Computed values

In2Ga3SbAs4 (space group No. 160) was studied in PET-MAD-S 1.6 (machine-learned potential), where its G_Hill equals 30.22 GPa, its VRH Young's modulus equals 76.71 GPa, its elastic constant C11 equals 96.11 GPa, its elastic constant C12 equals 33.86 GPa, its elastic constant C13 equals 30.52 GPa and its elastic constant C33 equals 117.4 GPa.
Within SevenNet-l3i5 (machine-learned potential), ZrHf3Si8 (space group C222) is found to have a G_Hill of 64.72 GPa and a VRH Young's modulus of 163.5 GPa.
Experimentally, Si (Fd-3m) has a shear modulus of 64.1 GPa, a microindentation hardness of 1100 kgf/mm² (293 K, as cast) and a longitudinal speed of sound of 8.47 km/s. Experimentally, Si (diamond, Fd-3m) has a Poisson's ratio of 0.22 (single crystal) and a transverse speed of sound of 5845 m/s (298 K). Experimentally, Si (phase not stated) has a Young's modulus of 170 GPa (polycrystal, 298 K, polysilicon, uncertainty 10 GPa). BC8 elemental silicon was studied in WC (remark: doubtful), where its G_Hill equals 61.90 GPa, its VRH Young's modulus equals 151.4 GPa, its ν_VRH equals 0.223, its Vickers hardness HV from an empirical formula equals 9.347 GPa, its longitudinal acoustic velocity (polycrystalline average) equals 8.197 km s⁻¹ and its transverse elastic wave velocity in the polycrystal equals 4.897 km s⁻¹.
As measured, ZnS (F-43m) has a shear modulus of 31.2 GPa (β), a Young's modulus of 74.5 GPa (Cleartran), a C11 of 104.62 GPa (cubic, single crystal, 298 K, constant E), a C12 of 67 GPa (cubic) and a C44 of 46.2 GPa (cubic ZnS structure). Within GGA-PBE, zincblende zinc(II) sulfide (space group No. 216) is found to have a G_Hill of 32.92 GPa, a VRH Young's modulus of 85.10 GPa, an elastic constant C11 of 95.30 GPa, an elastic constant C12 of 54.96 GPa and an elastic constant C44 of 45.71 GPa.
Within MACE-MPA-0 (machine-learned potential), intermetallic CoAg (space group No. 129) is found to have a G_Hill of 39.75 GPa, a VRH Young's modulus of 106.3 GPa, an elastic constant C11 of 180.9 GPa, an elastic constant C12 of 56.70 GPa, an elastic constant C13 of 94.65 GPa and an elastic constant C33 of 127.1 GPa.
CoAuNi2Ge4 (space group Pm) was studied in MACE-MPA-0 (machine-learned potential), where its G_Hill equals 41.88 GPa, its VRH Young's modulus equals 111.7 GPa, its ν_VRH equals 0.334, its longitudinal acoustic velocity (polycrystalline average) equals 4.252 km s⁻¹, its transverse elastic wave velocity in the polycrystal equals 2.123 km s⁻¹ and its elastic Debye temperature θD equals 288.6 K.
Within PET-OMAD-S (machine-learned potential), the cadmium mercury selenide CdHg2Se3 (space group No. 8) is found to have a G_Hill of 14.00 GPa and a VRH Young's modulus of 38.44 GPa.
Within GGA-PBEsol, ScInAl2N4 (space group I-4) is found to have a G_Hill of 70.67 GPa, a VRH Young's modulus of 186.1 GPa, an elastic constant C11 of 232.2 GPa, an elastic constant C12 of 140.2 GPa and an elastic constant C13 of 143.9 GPa.
Within PET-OMat-S (machine-learned potential), LaFeO2S (space group P4/mmm) is found to have a G_Hill of 53.98 GPa, a VRH Young's modulus of 141.0 GPa, an elastic constant C11 of 217.5 GPa, an elastic constant C12 of 145.1 GPa, an elastic constant C13 of 41.17 GPa and an elastic constant C33 of 216.7 GPa.
Within r²SCAN, Sr2Ca2Sb2O (space group No. 44) is found to have a G_Hill of 29.83 GPa and a VRH Young's modulus of 72.89 GPa.
Cd4Zn4S3Te5 (space group No. 156) was studied in MACE-MPA-0 (machine-learned potential), where its G_Hill equals 13.04 GPa, its VRH Young's modulus equals 35.42 GPa, its elastic constant C11 equals 55.76 GPa, its elastic constant C12 equals 36.21 GPa, its elastic constant C13 equals 27.24 GPa and its elastic constant C33 equals 82.37 GPa.
intermetallic Fe3RuPtNi (space group No. 156) was studied in MACE-MPA-0 (machine-learned potential) (remark: not the ground state), where its G_Hill equals 52.66 GPa, its VRH Young's modulus equals 144.8 GPa, its elastic constant C11 equals 310.0 GPa, its elastic constant C12 equals 141.4 GPa, its elastic constant C13 equals 123.8 GPa and its elastic constant C33 equals 344.6 GPa.
rock-salt YAs (space group Fm-3m) was studied in PET-OMat-S (machine-learned potential), where its G_Hill equals 48.58 GPa, its VRH Young's modulus equals 119.5 GPa, its elastic constant C11 equals 173.8 GPa, its elastic constant C12 equals 23.83 GPa and its elastic constant C44 equals 36.08 GPa.
Within MACE-MPA-0 (machine-learned potential), Sr2HfGeO6 (space group No. 225) is found to have a G_Hill of 100.0 GPa, a VRH Young's modulus of 249.7 GPa, an elastic constant C11 of 297.7 GPa, an elastic constant C12 of 99.04 GPa, an elastic constant C44 of 100.4 GPa and a ν_VRH of 0.248.
the hafnium tantalum carbide HfTa3C4 (space group No. 221) was studied in PET-OMat-S (machine-learned potential), where its G_Hill equals 184.9 GPa, its VRH Young's modulus equals 457.4 GPa, its elastic constant C11 equals 623.3 GPa, its elastic constant C12 equals 123.4 GPa, its elastic constant C44 equals 150.8 GPa and its ν_VRH equals 0.237.
Within PET-MAD-S 1.6+D3(BJ) (machine-learned potential), Li2Al2Se3Te (space group No. 5) is found to have a G_Hill of 19.10 GPa and a VRH Young's modulus of 48.98 GPa.
Within PET-OMat-S (machine-learned potential), Hg7S6Se (space group No. 44) is found to have a G_Hill of 16.67 GPa, a VRH Young's modulus of 44.75 GPa, a ν_VRH of 0.342, a longitudinal acoustic velocity (polycrystalline average) of 3.103 km s⁻¹, a transverse elastic wave velocity in the polycrystal of 1.519 km s⁻¹ and an elastic Debye temperature θD of 168.3 K.
Al4GeO8 (space group No. 12) was studied in MACE-MPA-0 (machine-learned potential), where its G_Hill equals 95.36 GPa, its VRH Young's modulus equals 240.9 GPa, its ν_VRH equals 0.263, its longitudinal acoustic velocity (polycrystalline average) equals 8.764 km s⁻¹, its transverse elastic wave velocity in the polycrystal equals 4.970 km s⁻¹ and its elastic Debye temperature θD equals 758.4 K.
Within MACE-MPA-0 (machine-learned potential), the hafnium titanium nitride Hf2Ti2N3 (space group No. 160) is found to have a G_Hill of 104.6 GPa, a VRH Young's modulus of 271.8 GPa, an elastic constant C11 of 421.2 GPa, an elastic constant C12 of 133.7 GPa, an elastic constant C13 of 130.0 GPa and an elastic constant C33 of 401.2 GPa.
GeSnSSe (space group R3m) was studied in GGA-PBEsol, where its G_Hill equals 30.18 GPa, its VRH Young's modulus equals 75.10 GPa, its elastic constant C11 equals 103.9 GPa, its elastic constant C12 equals 25.44 GPa, its elastic constant C13 equals 33.93 GPa and its elastic constant C33 equals 58.23 GPa.
the hafnium zirconium nitride HfZrN2 (space group No. 59) was studied in PET-OMat-S (machine-learned potential), where its G_Hill equals 142.9 GPa, its VRH Young's modulus equals 357.2 GPa, its ν_VRH equals 0.249, its longitudinal acoustic velocity (polycrystalline average) equals 6.431 km s⁻¹, its transverse elastic wave velocity in the polycrystal equals 3.716 km s⁻¹ and its elastic Debye temperature θD equals 537.3 K.
MnFe4Pt2Ni3 (space group Pm) was studied in MACE-MPA-0 (machine-learned potential), where its G_Hill equals 82.17 GPa, its VRH Young's modulus equals 214.3 GPa, its ν_VRH equals 0.304, its longitudinal acoustic velocity (polycrystalline average) equals 5.150 km s⁻¹, its transverse elastic wave velocity in the polycrystal equals 2.734 km s⁻¹ and its elastic Debye temperature θD equals 389.3 K.
Within MACE-MPA-0 (machine-learned potential), BaPbHf2O6 (space group Pmm2) is found to have a G_Hill of 79.15 GPa, a VRH Young's modulus of 202.5 GPa, a ν_VRH of 0.279, a longitudinal acoustic velocity (polycrystalline average) of 5.367 km s⁻¹, a transverse elastic wave velocity in the polycrystal of 2.970 km s⁻¹ and an elastic Debye temperature θD of 401.6 K.
Within MACE-MPA-0 (machine-learned potential), the iron nickel oxide FeNiO2 (space group No. 123) is found to have a G_Hill of 69.64 GPa, a VRH Young's modulus of 186.9 GPa, an elastic constant C11 of 291.4 GPa, an elastic constant C12 of 140.3 GPa, an elastic constant C13 of 159.5 GPa and an elastic constant C33 of 275.7 GPa.